At the HSE level, Ti2V3Fe (No. 166) shows an elastic stiffness coefficient c33 of 331.0 GPa, an elastic stiffness coefficient c44 of 88.46 GPa, a VRH Poisson's ratio of 0.320, a polycrystalline longitudinal sound velocity of 7.039 km/s, an aggregate shear-wave velocity VS of 3.624 km/s and an elastic Debye temperature θD of 503.5 K.

At the BEEF-vdW level, Ba2CoLiN (No. 123) shows an elastic stiffness coefficient c33 of 182.2 GPa, an elastic stiffness coefficient c44 of 16.50 GPa, a VRH Poisson's ratio of 0.268, a polycrystalline longitudinal sound velocity of 3.990 km/s, an aggregate shear-wave velocity VS of 2.247 km/s and an elastic Debye temperature θD of 255.5 K.

According to GGA-PBEsol, YInS2 (R-3m) has an elastic stiffness coefficient c33 of 93.11 GPa, an elastic stiffness coefficient c44 of 26.72 GPa, a VRH Poisson's ratio of 0.260, a polycrystalline longitudinal sound velocity of 4.320 km/s, an aggregate shear-wave velocity VS of 2.460 km/s and an elastic Debye temperature θD of 280.3 K.

At the GGA-PBEsol level, Na2Zn2AsP (P-4m2) shows an elastic stiffness coefficient c33 of 102.3 GPa, an elastic stiffness coefficient c44 of 8.56 GPa, a VRH Poisson's ratio of 0.350, a polycrystalline longitudinal sound velocity of 4.308 km/s, an aggregate shear-wave velocity VS of 2.069 km/s and an elastic Debye temperature θD of 258.0 K.

At the HSE level, MgAs2O6 (No. 162) shows an elastic stiffness coefficient c33 of 197.5 GPa, an elastic stiffness coefficient c44 of 60.35 GPa, a VRH Poisson's ratio of 0.256, a polycrystalline longitudinal sound velocity of 7.421 km/s, an aggregate shear-wave velocity VS of 4.252 km/s and an elastic Debye temperature θD of 654.1 K.

According to r²SCAN, NbNi2Al3 (No. 123) has an elastic stiffness coefficient c33 of 220.6 GPa, an elastic stiffness coefficient c44 of 129.0 GPa, a VRH Poisson's ratio of 0.282, a polycrystalline longitudinal sound velocity of 6.850 km/s, an aggregate shear-wave velocity VS of 3.771 km/s and an elastic Debye temperature θD of 528.3 K.

According to r²SCAN, YScTe (P4/nmm) has an elastic stiffness coefficient c33 of 117.4 GPa, an elastic stiffness coefficient c44 of 43.58 GPa, a VRH Poisson's ratio of 0.274, a polycrystalline longitudinal sound velocity of 4.618 km/s, an aggregate shear-wave velocity VS of 2.576 km/s and an elastic Debye temperature θD of 291.5 K.

At the HSE level, RuCo4Al5 (No. 123) shows an elastic stiffness coefficient c33 of 393.9 GPa, an elastic stiffness coefficient c44 of 152.8 GPa, a VRH Poisson's ratio of 0.206, a polycrystalline longitudinal sound velocity of 7.709 km/s, an aggregate shear-wave velocity VS of 4.688 km/s and an elastic Debye temperature θD of 681.7 K.

At the GGA-PBEsol level, Al3Se3S (No. 166) shows an elastic stiffness coefficient c33 of 121.5 GPa, an elastic stiffness coefficient c44 of 13.11 GPa, a VRH Poisson's ratio of 0.377, a polycrystalline longitudinal sound velocity of 4.894 km/s, an aggregate shear-wave velocity VS of 2.175 km/s and an elastic Debye temperature θD of 267.3 K.

At the GGA-PBEsol level, TiW2 (No. 194) shows an elastic stiffness coefficient c33 of 351.7 GPa, an elastic stiffness coefficient c44 of 62.28 GPa, a VRH Poisson's ratio of 0.338, a polycrystalline longitudinal sound velocity of 4.993 km/s, an aggregate shear-wave velocity VS of 2.471 km/s and an elastic Debye temperature θD of 321.7 K.

According to GGA-PBEsol, Zr4PtIn3 (No. 123) has an elastic stiffness coefficient c33 of 162.8 GPa, an elastic stiffness coefficient c44 of 82.85 GPa, a VRH Poisson's ratio of 0.298, a polycrystalline longitudinal sound velocity of 4.458 km/s, an aggregate shear-wave velocity VS of 2.390 km/s and an elastic Debye temperature θD of 290.9 K.

According to r²SCAN, Ba5Si (No. 123) has an elastic stiffness coefficient c33 of 16.16 GPa, an elastic stiffness coefficient c44 of 6.07 GPa, a VRH Poisson's ratio of 0.326, a polycrystalline longitudinal sound velocity of 2.202 km/s, an aggregate shear-wave velocity VS of 1.120 km/s and an elastic Debye temperature θD of 99.26 K.

According to GGA-PBEsol, IrRhNi4Al6 (I4mm) has an elastic stiffness coefficient c33 of 250.3 GPa, an elastic stiffness coefficient c44 of 129.1 GPa, a VRH Poisson's ratio of 0.322, a polycrystalline longitudinal sound velocity of 6.127 km/s, an aggregate shear-wave velocity VS of 3.141 km/s and an elastic Debye temperature θD of 453.3 K.

According to SG4, CaYPTe (No. 160) has an elastic stiffness coefficient c33 of 98.78 GPa, an elastic stiffness coefficient c44 of 47.00 GPa, a VRH Poisson's ratio of 0.230, a polycrystalline longitudinal sound velocity of 4.978 km/s, an aggregate shear-wave velocity VS of 2.947 km/s and an elastic Debye temperature θD of 327.1 K.

At the GGA-PBEsol level, SrTa7O9 (No. 123) shows an elastic stiffness coefficient c33 of 406.6 GPa, an elastic stiffness coefficient c44 of 100.0 GPa, a VRH Poisson's ratio of 0.254, a polycrystalline longitudinal sound velocity of 5.983 km/s, an aggregate shear-wave velocity VS of 3.435 km/s and an elastic Debye temperature θD of 489.8 K.

At the GGA-PBEsol level, Hf2CS MAX phase (No. 194) shows an elastic stiffness coefficient c33 of 359.1 GPa, an elastic stiffness coefficient c44 of 166.9 GPa, a VRH Poisson's ratio of 0.214, a polycrystalline longitudinal sound velocity of 5.726 km/s, an aggregate shear-wave velocity VS of 3.454 km/s and an elastic Debye temperature θD of 466.8 K.